crystal; method; Zr-C distance to the leaving ligand in the reactant [Å]; total Wiberg-Mayer bond order to the leaving ligand; relaxed force constant of the bond that breaks [N/m]; Bader charge on the leaving ligand in the reactant [e]; electronic dissociation energy to unrelaxed fragments [kJ/mol]
the gas-phase reaction Zr(NMe2)4(CO) → Zr(NMe2)4 + CO; PBE0-D3(BJ); 2.590; 0.25; 26; -0.08; 37
gas-phase reaction ZrPh4 → ZrPh3 + Ph; PBE0-D3(BJ); 2.208; 0.84; 187; -0.56; 383